We ran DFT-HSE06 on monoclinic RbIn5Br6 in C2/m and found that its calculated minimum direct energy gap is 2.19 eV and its calculated SOC-corrected band gap is 2.12 eV.
We ran DFT-HSE06 on tetragonal CsIF4 in I4/mcm and found that its calculated minimum direct energy gap is 4.73 eV, its calculated SOC-corrected band gap is 4.63 eV and its calculated lowest direct energy gap with spin–orbit effects is 4.68 eV.
We ran DFT-HSE06 on cubic elpasolite Cs2KYF6 and found that its calculated minimum direct energy gap is 8.77 eV and its calculated SOC-corrected band gap is 8.76 eV.
We ran DFT-HSE06 on cubic Ba2HfTiO6 in Fm-3m and found that its calculated minimum direct energy gap is 3.99 eV, its calculated SOC-corrected band gap is 3.96 eV and its calculated lowest direct energy gap with spin–orbit effects is 3.96 eV. In the lab, BaHf0.5Ti0.5O3 (alloy, amorphous) shows an optical gap of 4.6 eV (film, spectroscopic ellipsometry).